DFT results

CoCu₃ in Fm-3m, #225 by r²SCAN (remark: doubtful: it includes the strain energy of another functional's geometry) -> energy of formation 0.16 eV per atom